With RPBE, we obtain for Ga2O3 (gallium oxide) in #12 (β-gallia-type structure, axes b < c < a, β = 104°, in biaxial tension in (010), equal strains in the plane, free along its normal) (remark: the structure may change to another form before the highest stress; past the first instability in r2SCAN) a mean in-plane Cauchy stress at a biaxial strain of 10% of 15.7 GPa, a mean in-plane Cauchy stress at a biaxial strain of 11% of 15.9 GPa, a mean in-plane Cauchy stress at a biaxial strain of 12% of 16.2 GPa, a mean in-plane Cauchy stress at a biaxial strain of 13.4% of 16.6 GPa, a mean in-plane Cauchy stress at a biaxial strain of 14% of 16.7 GPa and a mean in-plane Cauchy stress at a biaxial strain of 14.5% of 16.4 GPa.